Computed values

Formula; Symmetry; Case; experiment; Theory; Result
Ti4Sr3BaO12; P4/mmm, No. 123; -; -; HSE; "mass per unit volume 5.42 g/cc; formation energy ΔEcp relative to the most competing phases 4 meV atom⁻¹"
RhBa6; Pnma, No. 62; -; -; r²SCAN; "mass per unit volume 3.80 g/cc; cohesive energy (E_coh) 2.68 eV atom⁻¹; N(EF) 0.90 per eV per atom"
TiHfCN; R3m, No. 160; -; -; r2SCAN+rVV10; "mass per unit volume 9.61 g/cc; formation energy ΔEcp relative to the most competing phases 53 meV atom⁻¹; cohesive energy (E_coh) 7.58 eV atom⁻¹; N(EF) 0.30 per eV per atom"
C36 NbZn2; P63/mmc; -; -; r²SCAN; "mass per unit volume 8.40 g/cc; formation energy ΔEcp relative to the most competing phases -28 meV atom⁻¹; cohesive energy (E_coh) 3.36 eV atom⁻¹; N(EF) 0.28 per eV per atom"
GaFeMn; P63/mmc, No. 194; -; -; r²SCAN; "mass per unit volume 7.50 g/cc; cohesive energy (E_coh) 3.68 eV atom⁻¹; N(EF) 0.218 per eV per atom"
Al2V4CN; P-3m1, No. 164; -; -; r²SCAN; "mass per unit volume 5.05 g/cc; formation energy ΔEcp relative to the most competing phases 20 meV atom⁻¹; cohesive energy (E_coh) 5.52 eV atom⁻¹; N(EF) 0.56 per eV per atom"
NdCu4Si2; Cmmm; -; -; r²SCAN; "mass per unit volume 7.18 g/cc; formation energy ΔEcp relative to the most competing phases 40 meV atom⁻¹; N(EF) 0.28 per eV per atom"
In6PdBa; P4/mmm, No. 123; -; -; r²SCAN; "mass per unit volume 7.28 g/cc; formation energy ΔEcp relative to the most competing phases 12 meV atom⁻¹; cohesive energy (E_coh) 3.06 eV atom⁻¹; N(EF) 0.30 per eV per atom"
olivine ScLiGeO4; -; -; -; r²SCAN; "mass per unit volume 3.95 g/cc; formation energy ΔEcp relative to the most competing phases 5 meV atom⁻¹; cohesive energy (E_coh) 5.67 eV atom⁻¹"
YTaAs2O12S; Cc, No. 9; -; -; r²SCAN; "mass per unit volume 3.83 g/cc; formation energy ΔEcp relative to the most competing phases 55 meV atom⁻¹; cohesive energy (E_coh) 5.34 eV atom⁻¹"
Al8Mg8O7N8S; P1, No. 1; -; -; HSE; "mass per unit volume 3.00 g/cc; formation energy ΔEcp relative to the most competing phases 118 meV atom⁻¹"
Mg2Si5N8; Cc, No. 9; -; -; r²SCAN; "mass per unit volume 2.97 g/cc; formation energy ΔEcp relative to the most competing phases 56 meV atom⁻¹; cohesive energy (E_coh) 5.61 eV atom⁻¹"
In2IrLi; Fm-3m, No. 225; -; -; r²SCAN; "mass per unit volume 10.47 g/cc; formation energy ΔEcp relative to the most competing phases -18 meV atom⁻¹; cohesive energy (E_coh) 3.78 eV atom⁻¹; N(EF) 0.35 per eV per atom"
ZnMg2O3; Immm, No. 71; -; -; r2SCAN+rVV10; "mass per unit volume 4.79 g/cc; formation energy ΔEcp relative to the most competing phases 23 meV atom⁻¹; cohesive energy (E_coh) 4.86 eV atom⁻¹"
Ta3Se4; R-3; -; -; r2SCAN+rVV10; "mass per unit volume 8.92 g/cc; formation energy ΔEcp relative to the most competing phases 111 meV atom⁻¹; cohesive energy (E_coh) 5.85 eV atom⁻¹; N(EF) 0.52 per eV per atom"
ScFe6Al6; Immm; -; -; r²SCAN; "mass per unit volume 5.04 g/cc; formation energy ΔEcp relative to the most competing phases -15 meV atom⁻¹; cohesive energy (E_coh) 4.46 eV atom⁻¹; N(EF) 0.43 per eV per atom"
Hf6C5H; C2/m, No. 12; no spin; -; r²SCAN; "mass per unit volume 12.52 g/cc; cohesive energy (E_coh) 7.56 eV atom⁻¹; N(EF) 0.259 per eV per atom"
Sn2Ag3; Pnma, No. 62; -; -; r2SCAN+rVV10; "mass per unit volume 8.96 g/cc; formation energy ΔEcp relative to the most competing phases 65 meV atom⁻¹; cohesive energy (E_coh) 3.22 eV atom⁻¹; N(EF) 0.35 per eV per atom"
Ga2Sb2Te5; P-3m1, No. 164; -; -; rev-vdW-DF2; "mass per unit volume 6.34 g/cc; formation energy ΔEcp relative to the most competing phases 77 meV atom⁻¹; N(EF) 0.39 per eV per atom"
Ga2Sr3Si2; Immm, No. 71; -; -; r²SCAN; "mass per unit volume 4.04 g/cc; formation energy ΔEcp relative to the most competing phases -14 meV atom⁻¹; cohesive energy (E_coh) 3.50 eV atom⁻¹; N(EF) 0.27 per eV per atom"
Rb2K2OI2; I4/mmm; -; -; r2SCAN+rVV10; "mass per unit volume 3.43 g/cc; formation energy ΔEcp relative to the most competing phases -10 meV atom⁻¹; cohesive energy (E_coh) 2.85 eV atom⁻¹"
cubic calcium nitride; -; -; density = 2.63 g/cm³ (given as specific gravity); r²SCAN; "mass per unit volume 2.66 g/cc; cohesive energy (E_coh) 4.12 eV atom⁻¹"
Pd4Ti3; I4/mmm, No. 139; -; -; r²SCAN; "mass per unit volume 8.68 g/cc; formation energy ΔEcp relative to the most competing phases 21 meV atom⁻¹; cohesive energy (E_coh) 4.93 eV atom⁻¹; N(EF) 0.67 per eV per atom"
GaCoFe2; F-43m, No. 216; -; -; r²SCAN; "mass per unit volume 8.49 g/cc; formation energy ΔEcp relative to the most competing phases 69 meV atom⁻¹; cohesive energy (E_coh) 4.34 eV atom⁻¹; N(EF) 0.69 per eV per atom"
lithium magnesium nitride; Pnma, No. 62; -; LiMgN (antifluorite type): density = 2.41 g/cm³; r²SCAN; "mass per unit volume 2.43 g/cc; formation energy ΔEcp relative to the most competing phases -63 meV atom⁻¹; cohesive energy (E_coh) 3.47 eV atom⁻¹"
IrNiSi; F-43m, No. 216; -; -; OFR2; "mass per unit volume 11.55 g/cc; N(EF) 0.40 per eV per atom"
Co2ThGe2; I4/mmm, No. 139; -; -; r²SCAN; "mass per unit volume 9.84 g/cc; formation energy ΔEcp relative to the most competing phases -56 meV atom⁻¹; cohesive energy (E_coh) 5.18 eV atom⁻¹; N(EF) 0.51 per eV per atom"
Ta7Y8Sr16SbO48; I4/m, No. 87; -; -; r²SCAN; "mass per unit volume 6.27 g/cc; formation energy ΔEcp relative to the most competing phases 15 meV atom⁻¹; cohesive energy (E_coh) 6.57 eV atom⁻¹"
RhMn; Pm-3m, No. 221; -; -; r²SCAN; "mass per unit volume 9.38 g/cc; formation energy ΔEcp relative to the most competing phases -91 meV atom⁻¹; cohesive energy (E_coh) 4.75 eV atom⁻¹; N(EF) 0.81 per eV per atom"
MnN; P63/mmc; -; -; r²SCAN; "mass per unit volume 5.33 g/cc; formation energy ΔEcp relative to the most competing phases 11 meV atom⁻¹; cohesive energy (E_coh) 4.59 eV atom⁻¹; N(EF) 0.26 per eV per atom"
Co2Sn3; C2/c; -; -; r²SCAN; "mass per unit volume 8.29 g/cc; formation energy ΔEcp relative to the most competing phases 138 meV atom⁻¹; cohesive energy (E_coh) 3.71 eV atom⁻¹; N(EF) 0.33 per eV per atom"
MgV2O5; Cmcm; -; -; r2SCAN+rVV10; "mass per unit volume 3.43 g/cc; formation energy ΔEcp relative to the most competing phases 54 meV atom⁻¹; cohesive energy (E_coh) 5.99 eV atom⁻¹"